compound & space group & case & functional & remark & result \\
\hline
RbNaHg$_{2}$Br$_{6}$ & R$\bar{3}$, rhombohedral & (11$\bar{2}$0) slab, 10.7 Å thin film & r2SCAN+D3(BJ) & - & valence band maximum below the vacuum level 7.13 eV \\
Si2GeSn & P1 & - & HSE06 & - & calculated largest gap near E$_{F}$ 0.351 eV; calculated HOMO-LUMO gap 0.351 eV \\
HfNiZn$_{11}$ & P$\bar{1}$, triclinic & neutral Zn monovacancy (V$_{Zn}$) (next to 1 Hf, 1 Ni and 12 Zn), 26-atom host supercell, chemical potentials taken from the elemental phases & AM05 & doubtful: it includes the strain energy of another functional's geometry & formation energy 1.32 eV \\
La2TiIr4Ge3 & P-4m2 & neutral Ir vacancy (site 2 of 3), 30-atom cell & r2SCAN & - & density of states within about 0.4 eV of the Fermi energy 0.675 states/eV per atom \\
FeCu$_{8}$ & I4/mmm, tetragonal & (001) slab, 7.1 Å thin film & PBEsol & not the ground state & surface energy per unit area 1.92 J/m2 \\
CaOBr & C2/m & sheet, 1 layer & r2SCAN & - & calculated E$_{g}$^dir 3.730 eV \\
Hf$_{2}$Pt$_{2}$InSb & I$\bar{4}$2d, tetragonal & - & r2SCAN+D3(BJ) & doubtful & average electron effective mass 0.75 m_e \\
LaIr$_{2}$O$_{6}$ & P$\bar{3}$1m, trigonal & - & HSE06 & - & largest on-site spin moment 0.867 μB \\
Fr$_{2}$PdH$_{6}$ & Fm$\bar{3}$m, cubic & neutral native H interstitial (H$_{i}$), 36-atom host supercell, chemical potentials taken from the elemental phases & r2SCAN & - & formation energy 2.15 eV \\
Fe$_{2}$Ni$_{7}$ & P$\bar{3}$1m, trigonal & (0001) slab, 12.0 Å thin film & optB88-vdW & - & work function φ 4.76 eV \\
HfTiO & P2/m, monoclinic & - & HSE06 & - & density of states within about 0.4 eV of the Fermi energy 0.235 states/eV per atom \\
Ca$_{6}$HfSe$_{5}$S$_{3}$ & Fmm2, orthorhombic & - & r2SCAN & - & atomic volume 26.2 Å^3/atom \\
InGa$_{4}$PAs$_{4}$ & R3m, rhombohedral & - & r2SCAN+D3(BJ)-ATM & - & calculated E$_{gap}$ 0.52 eV \\
Si$_{6}$GeSn$_{5}$ & Cm, monoclinic & neutral Si on the Sn site (Si$_{Sn}$) (site 4 of 5), 36-atom simulation cell & r2SCAN+rVV10 & - & density of states within about 0.4 eV of the Fermi energy 0.086 states/eV per atom \\
V$_{5}$Mo$_{2}$ & C2/m, monoclinic & - & vdW-DF2 & - & density of states within about 0.2 eV of the Fermi energy 1.176 states/eV per atom \\
ScAu$_{2}$AgGa$_{2}$ & P$\bar{3}$m1, trigonal & (11$\bar{2}$0) slab, 4.4 Å thin film & SOGGA & doubtful: it includes the strain energy of another functional's geometry & surface energy per unit area 1.22 J/m2 \\
TiTaCo$_{5}$Pt & Pmm2, orthorhombic & substitutional vanadium on the Ta site, substituted fraction x = 1/4 & r2SCAN & - & density of states within about 0.4 eV of the Fermi energy 0.811 states/eV per atom \\
Mg3Ir2Cu & C2/m & Ag substituting for Ir, 1 in 8 & r2SCAN & - & density of states within about 0.4 eV of the Fermi energy 0.276 states/eV per atom \\
Hf3Co4Ge2Si2 & Immm & neutral Ge-on-Co antisite, 33-atom cell & r2SCAN+rVV10 & - & density of states within about 0.4 eV of the Fermi energy 0.463 states/eV per atom \\
Nb2Mo2S3Se5 & Cm & - & TM & - & density of states within about 0.4 eV of the Fermi energy 0.360 states/eV per atom \\
LaY$_{2}$Cu & P4/mmm, tetragonal & - & mBEEF & doubtful: it includes the strain energy of another functional's geometry & E$_{form}$ -0.12 eV/atom \\
YLuCl$_{2}$F$_{4}$ & I4/mmm, tetragonal & - & PBEsol & - & atomic volume 23.8 Å^3/atom \\
perovskite SrSnO$_{3}$ & Pnma, orthorhombic & substitutional Zr on the Sn site (Zr$_{Sn}$), substituted fraction x = 1/8 & r2SCAN & - & a-axis lattice constant 5.744 Å; b 8.104 Å; lattice parameter c 5.732 Å; mean dopant–neighbour distance over the 6 closest atoms 2.082 Å; change in average atomic volume 0.637 % \\
Hf$_{4}$Ta$_{3}$MoGe$_{4}$ & Pm, monoclinic & - & r2SCAN & - & average distance from Mo to its 6 nearest neighbors 2.676 Å; average distance from Ta to its 6 nearest neighbors 2.697 Å \\
Sc$_{3}$AlTe$_{6}$ & R$\bar{3}$, rhombohedral & - & r2SCAN & - & θ$_{D}$ from elastic constants 237.9 K \\
WCu$_{5}$PtNi & I4mm, tetragonal & - & EAM (force field) & doubtful: it relaxed to a cell whose proportions differ from the given one's by over 8% & polycrystalline transverse sound velocity 1.585 km/s; θ$_{D}$ from elastic constants 229.0 K \\
CaLa2InO & P4/mmm & neutral O vacancy, 30-atom cell, from the pure elements & PBEsol & - & formation energy 6.87 eV \\
KTaO$_{3}$ & C2/c, monoclinic & substitutional Ba on the K site (Ba$_{K}$), substituted fraction x = 1/8 & r2SCAN & - & total magnetization of the cell 1 μB; largest on-site spin moment 0.201 μB \\
Pd$_{9}$CuIn$_{2}$ & P4/mmm, tetragonal & neutral Cu on the In site (Cu$_{In}$), 24-atom host supercell, chemical potentials taken from the elemental phases & r2SCAN & - & formation energy 1.78 eV \\
SrMnBi$_{2}$ & C2, monoclinic & neutral Bi monovacancy (V$_{Bi}$) (8-fold site), 32-atom simulation cell & r2SCAN & - & calculated HOMO-LUMO gap 0.000 eV \\
Pt$_{4}$NiAl$_{2}$Co$_{3}$ & Amm2, orthorhombic & - & r2SCAN & - & average distance from Co to its 14 nearest neighbors 2.795 Å \\
La2Zn4Ga3Sn & P-4m2 & neutral Zn vacancy (site 3 of 3), 30-atom cell & r2SCAN & - & density of states within about 0.4 eV of the Fermi energy 0.303 states/eV per atom \\